First-principles data

| crystal | space group | system | theory | remark | result |
|---|---|---|---|---|---|
| interstitial O in a-InGaZnO<sub>4</sub> at a reduced density of 5.24 g/cm³ | - | at a site where it rests at charge 0 as a peroxide ion, with O bonded to Zn at 2.11 Å, In at 2.21 Å, and O bonded to Ga at 1.90 Å, In at 2.25 Å, Fermi level at the conduction band minimum, against ½O2 | HSE06 | a learned potential made the glass; not checked against measurements, and a related check on crystals missed; one site in one model | E^f (q = 0) 0.87 eV; E^f (q = -2) -1.07 eV |
| adsorbed SiCl<sub>3</sub>OH on Si-terminated tetragonal MoSi<sub>2</sub>(112) | - | - | rev-vdW-DF2 | this method missed its lab check on binding energies | harmonic-oscillator adsorption free energy at 10 Pa, 200 °C 0.73 eV; harmonic-oscillator adsorption free energy at 10 Pa, 300 °C 0.99 eV; harmonic-oscillator adsorption free energy at 10 Pa, 400 °C 1.24 eV |
| the reaction CHOH* → HCO* + H* on Si-terminated tetragonal WSi2(112) | - | - | rev-vdW-DF2 | - | d<sub>TS</sub>(O-H), breaking bond 1.32 angstrom; ν‡ (magnitude of the imaginary frequency, fixed slab) 1326 cm^-1; net atomic Bader charges summed over the adsorbate in the transition state -0.63 e; change in forward activation energy on including zero-point energy -0.18 eV |
| amorphous SiO2 with 4.1 OH per nm² | - | reaction O-H* + SiH2I2 → O-SiH2I* + HI (first ligand exchange), 1.45 nm² cell | ωB97M-V//r2SCAN+rVV10 | not checked against measurements; one patch of a glass that a learned potential made | binding energy before reaction (negative if bound) -0.75 eV; reaction energy ΔE, separated reactants → separated products -0.47 eV; energy change from the separated reactants to the separated products, at the energetically preferred site found -0.68 eV; E(adsorbed products) − E(separated reactants), before desorption -0.66 eV; desorption energy E<sub>des</sub> (gaseous product) 0.19 eV |
| gaseous TiF2Cl⁺ | - | cation of: chlorodifluorotitanium | ωB97M-V//ωB97X-D3(BJ) | - | ground-state 2S + 1 value 1 |
| amorphous InZnO_x (In/Zn = 1/5) | - | Zn atom (bonded to 4 O; 3.22 Å from the defect) at interstitial H (charge -1; as a hydroxyl; nearest metals Zn at 2.4 Å, Zn at 2.4 Å, Zn at 2.6 Å, Zn at 2.8 Å and Zn at 2.9 Å) | r2SCAN | not checked against measurements; a learned potential made the glass; it may ionize in a larger cell; metals trap two of the electrons, and in HSE06 such forms are almost never as stable as charge +1; includes a lasting rearrangement of the glass; without the cell's charged background, about 0.2 eV higher per unit of positive charge; with the core hole its sign may differ | initial-state Zn 1s core-level binding energy shift relative to the Zn average in the defect-free film 0.30 eV; change in the atom's initial-state Zn 1s binding energy on introducing the defect 0.01 eV |
| 2×1-reconstructed (100) face of silicon with one hydrogen atom chemisorbed on every dimer atom | - | band of the bend of SiH bonded to three Si (4 modes per cell) at the reacting site before the step Si-H* + HfCp(NMe2)3 → Si-Hf(C5H5)(NMe2)2* + HNMe2, 1.2 nm² cell | rev-vdW-DF2 | not checked against measurements | infrared intensity per cell for polarization perpendicular to the surface 0.4 km/mol |
| RuO<sub>4</sub>/O-terminated TiN(111), O filling the next N layer, one in three O bearing H | - | coverage 1.08 per nm², intact | r2SCAN+rVV10 | partly dissociated, with a bond stretched by over 18%; an idealized termination; a bond of the surface opens | adsorbate charge state from Bader charge analysis (net charge, electron gain negative) -2.12 e; ΔWF on adsorption 1.40 eV |
| polar Pca2₁ Hf<sub>0.5</sub>Zr<sub>0.5</sub>O<sub>2</sub> with cation-site fractions of 6.25% Y and 6.25% Ta | - | (001) film at +2% biaxial strain, one quasi-random Hf14Zr14Y2Ta2O64 cell | r2SCAN+rVV10 | - | effective coordination of Ta atoms 6.2; average bond length l<sub>av</sub> of Ta 2.043 angstrom; effective coordination of O atoms 3.3; average bond length l<sub>av</sub> of O 2.146 angstrom |
| oxidative reaction of CH3C(O)OOH with the Ge–Ge linkage of GeH(GeH<sub>3</sub>)(OH)–GeH<sub>3</sub> (a molecular model of germanium) in aqueous medium | - | 3 further explicit waters, etchant at 1 mol/L, multistep oxidation | LC-ωPBE-D3(BJ)/SMD//B3LYP-D4 | this method missed its lab check; ωB97M-V's barriers for Ge and SiGe are far above those from measured etch rates | activation free energy at 25 °C (largest rise from the reactants or any earlier minimum) 131.4 kJ mol⁻¹; log10 of the per-bond transition state theory rate in s⁻¹ at 25 °C in 1 M etchant -10.2 |
| CH<sub>3</sub>C(CH)CH<sub>2</sub>* + O* → CH<sub>2</sub>C(CH)CH<sub>2</sub>* + OH* on Ru(10-15) | - | - | harmonic transition-state theory on optB88-vdW//rev-vdW-DF2 | the same calculation in rev-vdW-DF2 missed its lab check on barriers | log10 k<sub>fwd</sub> (s⁻¹ per site, unit coverages) at 200 °C -2.9; log10 k<sub>fwd</sub> (s⁻¹ per site, unit coverages) at 300 °C -0.3; log10 k<sub>fwd</sub> (s⁻¹ per site, unit coverages) at 400 °C 1.6; common logarithm of the rate constant of the back reaction in s⁻¹ per site, at 300 °C and unit coverages -2.3 |
| LiNbO3 | R3c | LiNbO3-type structure, in shear on (0001) along [-1100], other stresses relaxed | r2SCAN | - | ε<sub>⊥</sub> (normal to the slip plane) at shear strain γ = 18.9% 3.1 %; ε<sub>⊥</sub> (normal to the slip plane) at shear strain γ = 21% 3.9 %; ε<sub>⊥</sub> (normal to the slip plane) at shear strain γ = 24.5% 5.3 % |
| B(NMe2)3 adsorbed on hydroxylated α-Al2O3(0001), with 15.3 bridging OH per nm² | - | coverage 0.73 per nm², intact | r2SCAN+rVV10 | - | closest-contact distance between adsorbate C and surface H atoms not bonded to each other 2.44 angstrom |
| hydroxylated monoclinic ZrO2(-111), with 4.5 bridging OH per nm² | - | reaction O-H* + MoCl5 → O-MoCl4* + HCl at a full inhibitor layer of acetic acid (bound by AcOH + OH* → C2H3O2* + H2O; 4.5 per nm²), less one molecule per cell,, 1.33 nm² cell, gas at 10 Pa | transition-state theory on optB88-vdW//r2SCAN+rVV10 | not checked against measurements; an unconfirmed saddle; with estimated vibrations | E<sub>a</sub>(from adsorbed state, 400 °C) in the Arrhenius rate law 0.73 eV; common logarithm of the forward reaction rate coefficient (per second, from the adsorbed state) at 400 °C 8.1; log10(k_−1/s⁻¹) for the reverse step at 400 °C 5.5; log10 γ (γ = reaction probability per collision) at 400 °C -2.2 |
| Pt in place of one Si atom 4.6 Å below the Si/Ti-terminated C54-TiSi2(131) surface | - | axes a < b < c | RPBE on rescaled rev-vdW-DF2 geometries | the same calculation in rev-vdW-DF2 missed its lab check on pure metals | formation energy of substitutional Pt on the Si site (referenced to the elemental solids) 0.68 eV |
| aqueous conversion of [Cu(CN)(H2O)4]⁺ (square pyramidal, doublet, ligand bound by 1 C) to [Cu(CN)(H2O)3]⁺ (square planar, doublet, ligand bound by 1 C) | - | balanced by liquid water; ligand, in any protonation state: cyanide | PBE0-D3(BJ)/SMD//B3LYP-D4 with no outer waters | not checked against measurements | standard free energy change ΔG° at 25 °C 13.9 kJ mol⁻¹ |